Computed values

Within DD-r²SCANH, rhombohedral ordered Ga₀.₆Al₀.₄P [R3m, no. 160] is found to have a computed VBM–CBM gap of 2.4 eV.

BaPdZnIn [R3m] (on the lattice of BaAuZnIn) was studied in r²SCAN+rVV10, where its density of states within about 0.2 eV of the Fermi energy equals 0.534 states/eV per atom and its mean carrier speed at the Fermi energy equals 4.871 10⁵ m/s.

Within GGA-PBEsol, tetragonal Ba₂RuRhSi₂ [P4̄m2, no. 115] is found to have a volume of 26 A^3/atom.

Within PET-OMat-S (machine-learned potential), hexagonal BaSnTe [P6̄m2, no. 187] (remark: without LO-TO splitting) is found to have a highest phonon wavenumber at q = 0 (without LO–TO splitting) of 83 cm⁻¹.

rhombohedral Cr₃N₂ [R3̄m, no. 166] (-2.4% uniaxial deformation along [11̄00]) was studied in r²SCAN+rVV10, where its density of states within about 0.2 eV of the Fermi energy equals 0.674 states/eV per atom, its E(ε) − E(0) equals 8.166 meV/atom and its uniaxial tensile stress (negative in compression) equals -12.83 GPa.

rhombohedral HfMoGe₂ [R3̄m, no. 166] was studied in PBEsol+DMFT, where its maximum dynamically screened moment of a d shell in the paramagnetic state equals 0.321 μB, its maximum equal-time d-shell moment equals 1.843 μB and its quasiparticle mass renormalisation equals 1.209.

orthorhombic Al₂CoRh₃Ni₂ [Fmmm, no. 69] was studied in PET-OMat-S (machine-learned potential), where its Hill-averaged shear modulus G_H equals 71.37 GPa, its Hill-averaged Young's modulus equals 190.3 GPa, its Γ-point frequency of the computational cell's topmost phonon branch equals 359.7 cm⁻¹, its ν_VRH equals 0.333, its polycrystalline longitudinal elastic wave velocity v_l equals 5.684 km/s and its aggregate shear-wave velocity V_S equals 2.844 km/s.

Ba2Al3Si [P-6m2] was studied in r²SCAN, where its formation energy from the elements equals -0.3 eV per atom.

Within r²SCAN, trigonal In₂AlSb₃ [P3m1, no. 156] is found to have a ρ of 5.186 g/cm³, an average nearest-neighbour interatomic distance of 2.750 Å, a lattice parameter a of 4.546 Å, a unit cell dimension c of 22.25 Å and an average of the 4 shortest interatomic distances from the Al site of 2.725 Å.

orthorhombic TiSi₃O₈ [Pmmm, no. 47] was studied in r²SCAN+rVV10, where its formation energy from the elements equals -3.0 eV per atom.

rhombohedral ordered InSe₀.₇₅S₀.₂₅ [R3m, no. 160] (+1% uniaxial deformation along [112̄0]) was studied in rVV10 (remark: without LO-TO splitting), where its highest phonon wavenumber at q = 0 (without LO–TO splitting) equals 244 cm⁻¹.

Within GGA-PBEsol, LiZnAsO4 [I-4] is found to have an elastic Debye temperature θ_D of 333.8 K.